Crystal, Space group, Functional, Result
AgMg4Sr, #51, r2SCAN, Drude plasma energy ħΩ_p 4.59 eV; rms electron group velocity at E_F 6.65 ×10⁵ m/s; ρ_0λ product 16.8 ×10⁻¹⁶ Ω m²; minimum plasma frequency 3.24 eV; largest intraband plasma frequency 5.36 eV; product of bulk resistivity and mean free path (ρ_0λ) along the optimal axis 12.7 ×10⁻¹⁶ Ω m²
SnIrRhMg, #216, r2SCAN, Drude plasma energy ħΩ_p 4.57 eV; rms electron group velocity at E_F 5.33 ×10⁵ m/s; ρ_0λ product 16.6 ×10⁻¹⁶ Ω m²
Co6MgAs3P, #187, r2SCAN, Drude plasma energy ħΩ_p 1.54 eV; rms electron group velocity at E_F 1.98 ×10⁵ m/s; ρ_0λ product 44.5 ×10⁻¹⁶ Ω m²; minimum plasma frequency 0.91 eV; largest intraband plasma frequency 2.33 eV; product of bulk resistivity and mean free path (ρ_0λ) along the optimal axis 20.9 ×10⁻¹⁶ Ω m²
Zn2Cu15Ca2, #166, r2SCAN, Drude plasma energy ħΩ_p 5.58 eV; rms electron group velocity at E_F 6.75 ×10⁵ m/s; ρ_0λ product 11.2 ×10⁻¹⁶ Ω m²; minimum plasma frequency 5.29 eV; largest intraband plasma frequency 6.12 eV; product of bulk resistivity and mean free path (ρ_0λ) along the optimal axis 9.94 ×10⁻¹⁶ Ω m²